First-principles data

4H-CSi, vacancy–O complex (VSi–OC), 4H stacking, Q = 0 e, electron spin 1, lattice positions C (hexagonal) and Si (quasi-cubic), symmetry ≈ Cs by DD-PBE0 on HSE06 geometries -> net spin on all the C atoms 1.86 electrons, net spin on all the O atoms 0.00 electrons, net spin on all the Si atoms 0.14 electrons